Mg2Nb2O7 [C2/m, monoclinic] by DFT-PBEsol (remark: without LO-TO splitting) -> ω_max(Γ) 909 cm^-1
Lu2S [P4/nmm, tetragonal] by DFT-PBEsol (remark: without LO-TO splitting) -> ω_max(Γ) 312 cm^-1
LiLu2RuO6 [P2_1/c, monoclinic] by DFT-r2SCAN (remark: without LO-TO splitting) -> ω_max(Γ) 688 cm^-1
VMnAl2 [F-43m, cubic], -1% uniaxial strain along [110] by DFT-r2SCAN (remark: without LO-TO splitting) -> ω_max(Γ) 435 cm^-1